First-principles data

Q: What does r2SCAN+U give for Ca4Ni3V(P2O7)4 (space group P1, No. 1)?
A: The formation energy is -2.6 eV per atom.

Q: What does r²SCAN give for Ti4NiGa10Ge (space group I4/mmm, No. 139)?
A: The density is 7.09 g/cm³, the energy above competing phases is 62 meV/atom, the cohesive energy is 3.85 eV/atom and the states at Fermi level is 0.31 per eV per atom.

Task: estimate the r²SCAN result for V6RhAl (space group Pm-3, No. 200).
Answer: volume 13 Å³ per atom

Q: What does r2SCAN+rVV10 give for the (1 1 0) surface of Ge2Ta2O7 (space group Cmc2_1, No. 36)?
A: The surface energy is 0.7 J/m².

Task: estimate the r²SCAN result for YNi4Ge (space group P-6m2, No. 187).
Answer: formation energy -0.4 eV per atom

Task: estimate the r²SCAN result for ZrTaRu2 (space group Fm-3m) (remark: the magnetic order is undecided).
Answer: largest atomic moment 0.22 μB, magnetisation 0.06 T, size of the spin polarisation at Fermi level 46 % and lead of parallel spins over the best other order 1 meV per magnetic atom

Task: estimate the r2SCANh result for CuTiRuO6 (space group Cmmm, No. 65) (remark: the magnetic order is undecided).
Answer: largest atomic moment 0.95 μB, magnetisation 0.00 T and lead of parallel spins over the best other order -30 meV per magnetic atom

Q: What does r²SCAN give for the (1 0 -1) surface of MnAlSi (space group C2/c, No. 15) (nonmagnetic calculation)?
A: The surface energy is 2.2 J/m².

Task: estimate the r²SCAN result for La8Ru2Bi7 (space group R-3m).
Answer: net magnetic moment 0.0 μB per atom

Q: What does HSE06 give for Ba2CuInO3Te (space group P4/nmm, No. 129)?
A: The calculated band gap is 0.8 eV.

Q: What does r2SCAN+rVV10 give for rock-salt ScBi (space group Fm-3m)?
A: The formation energy is -0.9 eV per atom.

Task: estimate the r2SCAN+rVV10 result for Li4CuB4 (space group P-3m1, No. 164).
Answer: volume 11 Å³ per atom